Simulation summary

## TaN (Fm-3m, cubic), fully relaxed (001)[110] shear deformation
DFT (PBEsol) results
remark: not checked against measurements; in r2SCAN the structure is unstable, or nearly so, even before it's strained; another distortion may set in much earlier; earlier instabilities weren't tested
critical engineering shear strain at the stress peak: 42 %